Calculated properties

A Zn atom (bonded to 3 O at 1.86 to 1.88 Å) in low-density non-crystalline InGaZnO₄ (mass density 5.24 g/cm³) (pristine, quenched model 5) was studied in r2SCAN with semicore states (remark: such values missed their lab check; a learned potential made the glass), where its ⁶⁷Zn NMR quadrupolar coupling parameter C_Q equals 58.4 MHz.